{"compound": "BaLa2PtO5", "space_group": "P4/mbm", "system": "N on O's site, site 8k at 0.36 0.86 0.25", "method": "DD-RSH-CAM", "transition level above valence band (+1/0) [eV]": 1.63, "transition level below conduction band (+1/0) [eV]": 2.96, "transition level above valence band (0/-1) [eV]": 2.08, "transition level below conduction band (0/-1) [eV]": 2.50}
{"compound": "Ca2Bi2O7", "space_group": "Imma", "system": "neutral Bi vacancy, site 4d at 0.25 0.25 0.75, Bi-rich", "method": "DFT-r2SCAN", "remark": "Another defect let the crystal relax to a form that is 4 meV per atom lower, so the crystal is unstable at 0 K", "unrelaxed formation energy [eV]": 11.55}
{"compound": "β-SiC", "system": "nitrogen–carbon defect pair (NC–CSi)", "method": "DFT-r2SCAN", "lowest energy found relative to the nearest pair (charge +1, 3.61 Å apart) [eV]": 0.11}
{"compound": "MgZnTe (50% Mg)", "space_group": "P6₃mc", "system": "random solid solution", "method": "DFT-HSE06", "calculated band gap [eV]": 2.68}